PBEsol on HSE06 geometries predicts that a Mn-on-B substitution (MnB) in zinc blende BN (charge 0, spin 2, about D2d symmetry, nucleus: N with 4 B at 1.56 to 1.58 Å, 3.01 Å from the atom with the most spin, mean of 12 alike) (remark: the ground state is unsure) has a ¹⁴N isotropic hyperfine coupling constant of 0.32 MHz, a dipolar hyperfine coupling T of ¹⁴N (A∥ = A$_{iso}$ + 2T) of 0.20 MHz, a quadrupolar coupling constant C$_{Q}$ for nitrogen-14 of 0.27 MHz and an integrated spin magnetization in the atom's Voronoi volume of 0.005 electrons.

DD-PBE0 on HSE06 geometries gives B on Al's site next to Y on Al's site in wurtzite AlN (space group P63mc) (charge -1, spin 1/2, about Cs symmetry, nucleus: N with 1 B at 1.52 Å, 2 Al at 1.86 Å and 1 Y at 2.17 Å, 1.52 Å from the atom with the most spin) a ¹⁴N isotropic hyperfine coupling constant of 2.82 MHz, a dipolar hyperfine coupling T of ¹⁴N (A∥ = A$_{iso}$ + 2T) of 2.41 MHz and an integrated spin magnetization in the atom's Voronoi volume of 0.048 electrons.